DFT results

mono-H-terminated Si(111), one H per top-layer Si, etch step (*Si)SiH2F → *SiH + SiHF(g) (SiHF leaving), A = 1.15 nm² per surface cell by r2SCAN+rVV10 => zero-point correction to the reaction energy (to the separated products) -0.12 eV
fluorinated monoclinic HfO2(-111), with 18.3 F per nm², etch step *HfF5 + *O + HF(g) + H2O(g) → *HfF5-F + *O-H + H2O(g) (HF splitting its H-F bond over HfF5 and O, with H2O as the proton's relay), 1.31 nm² cell by r2SCAN+rVV10 (remark: other bonds change too; the product isn't quite the equation's; the surface is metastable, as it has a lower form) => zero-point correction to the reaction energy (from the separated reactants to the separated products) 0.12 eV
Cu(100) with 3.9 F per nm² on its terrace, etch step *CuF + *F → CuF2(g) (the Cu is an adatom, and takes F from the terrace), 1.01 nm² cell by r2SCAN+rVV10 (remark: the open-shell product is less sure) => zero-point correction to the reaction energy (to the separated products) -0.01 eV
amorphous Al2O3, reaction Al-O + H2O → Al-OH + H-O of one molecule with one Al-O bond, at one 1.72 Å bond picked for a low transition state, with the attacked Al bonded to 4 O, and the leaving O to 3 Al at angles of 127° and 148° to the bond by r2SCAN+rVV10 (remark: a learned potential made the glass; other bonds change too; the attacked bond doesn't fully break; includes a lasting rearrangement of the glass) => zero-point correction to the reaction energy (from the free gas and the empty glass) 0.14 eV